[r2SCAN+rVV10] monolayer GaTe on Bi(0001): energy per unit area to separate the interface into unrelaxed slabs = 0.237 J m-2, interfacial spacing = 3.53 Å, contact work function = 4.197 eV, vacuum level shift on adding the 2D layer = -0.214 eV
[r2SCAN+rVV10] Au(001) on RhSi(001) (FeSi structure): ideal work of separation (W_sep) = 2.39 J m-2, work of adhesion (lesser of the work of separation and twice the metal surface energy) = 2.39 J m-2, θ_c = 45 deg, interfacial separation = 1.98 Å
[r2SCAN+rVV10 with HSE06 band edges] InN(11-20)/InGaN2(100) [wurtzite (11-20)] interface: barrier height for holes going from the film to the substrate = 0.07 eV, barrier height for electrons going from the substrate to the film = -0.84 eV
[r²SCAN] crystalline MoWC2 on a-Al2O3 (remark: a learned potential made the glass): work function of the separated electrode = 4.219 eV, work per unit area to separate the interface without relaxation = 1.007 J m-2
[r2SCAN with HSE06 band edges] ZnSe(110) covered by V (remark: this method failed a lab check: a barrier's change between two contacts on one III–V crystal; this method failed a lab check: a barrier's change between two nitrides or other such compounds on Si or Ge): barrier height Φ_Bn = 0.50 eV, barrier height Φ_Bp = 1.79 eV
[r2SCAN+rVV10] OsSb2(101) covered by hexagonal CdSe(10-10): separation work = 0.91 J m-2, smallest cross-interface atomic separation = 2.67 Å, dipole-induced potential shift at the interface = 0.26 eV
[r2SCAN with HSE06 band edges] 4H-SiC(000-1) covered by MgIr2 (remark: this method failed its lab check): barrier height Φ_Bn = 1.03 eV, barrier height Φ_Bp = 2.11 eV
[r2SCAN+rVV10] Ag(111) on ZrSi2(111) (C49 structure): ideal work of separation (W_sep) = 1.82 J m-2, work of adhesion (lesser of the work of separation and twice the metal surface energy) = 1.82 J m-2, θ_c = 62 deg, interfacial separation = 1.90 Å
[r2SCAN with HSE06 band edges] Si(111) covered by TiSi, with Sr segregated at the interface (remark: this method failed its lab check): barrier height Φ_Bn = 0.36 eV, barrier height Φ_Bp = 0.75 eV
[r2SCAN+rVV10] Co(0001) on NaF(001) (rock salt structure): interfacial separation = 2.49 Å
[r2SCAN with HSE06 band edges] AlSb(110) covered by NbSi2 (remark: this method failed a lab check: a barrier's change between two contacts on one III–V crystal; this method failed a lab check: a barrier's change between two nitrides or other such compounds on Si or Ge): barrier height Φ_Bn = 0.92 eV, barrier height Φ_Bp = 0.65 eV
[r2SCAN+rVV10] SrMg2As2(0001) covered by AlGaN2(100) [wurtzite (11-20)]: separation work = 1.59 J m-2, smallest cross-interface atomic separation = 2.01 Å, dipole-induced potential shift at the interface = 1.13 eV
[r²SCAN] AlGaN2(10-10) covered by ZrOs2: interfacial energy γ = 1.03 J m-2
[r2SCAN+rVV10] Fm-3m NdS(100) on Pmc21 ScAlN2(110) [wurtzite (10-10)]: smallest cross-interface atomic separation = 2.45 Å, dipole-induced potential shift at the interface = 0.15 eV
[r2SCAN+rVV10 with HSE06 band edges] Y2GeO5(20-1)/Si(110) interface: barrier height for holes going from the film to the substrate = -3.93 eV, barrier height for electrons going from the substrate to the film = 0.81 eV
[r2SCAN+rVV10 with dielectric-dependent hybrid r2SCAN band edges] MgGeAs2(101)/MgGeP2(101) interface, fit 2 (remark: this method missed its lab check): barrier height for holes going from the film to the substrate = 0.56 eV, barrier height for electrons going from the substrate to the film = -0.02 eV
[r²SCAN] MoNi4 on SiGe(001): interfacial energy γ = -0.31 J m-2
[dielectric-dependent PBE0] a-B0.6Mg0.4O1.3 on a 4H-SiC substrate (remark: a learned potential made the glass): calculated dielectric film band gap (E_g) = 8.371 eV
[r2SCAN+rVV10] CaO2(001) covered by SiC(110) [F-43m]: separation work = 1.99 J m-2, smallest cross-interface atomic separation = 1.53 Å, dipole-induced potential shift at the interface = 0.76 eV
[r2SCAN+rVV10] Ag2MoO4(110) covered by MgPd(110) (remark: this method failed a lab check: work of separation): separation work = 2.08 J m-2
[r2SCAN with hybrid band edges] a-Sc0.7Zr0.3O1.65 on a GaN substrate (remark: a learned potential made the glass): valence band offset (VBO, hole barrier) = 1.087 eV
[r2SCAN+rVV10] Fm-3m BaF2(111) on Fm-3m CoSi2(111) (remark: this method missed its lab check): out-of-plane optical permittivity ε_∞,⊥ of the film = 2.30
[r²SCAN] 6H-SiC(0001) covered by ScNiGa2: interfacial energy γ = 1.71 J m-2
[r²SCAN] Se replacing Si at the interface between Si(001) and SiO2, abrupt interface structure, impurity sheet density 1.69×10¹⁴ cm⁻² (remark: another sort of site lies lower; energies inside the oxide are probably several eV too high; a lone dopant may differ; an idealized interface; this method failed its lab check): energy difference ΔE for Si-site substitution in bulk-like Si, measured from the main interface site = 0.73 eV, substitutional dopant energy in the sixth silicon atomic layer from the interface, referenced to the primary interface site = 0.79 eV, site energy when replacing a host atom in the third silicon atomic layer, with the main interface site taken as zero = 0.22 eV, substitutional impurity energy in the second atomic plane of silicon, referenced to the principal interface site = 0.00 eV, substitutional impurity energy in the first atomic plane of silicon, referenced to the principal interfacial site = 3.18 eV, interface O-site substitution energy relative to the main interface site = -0.95 eV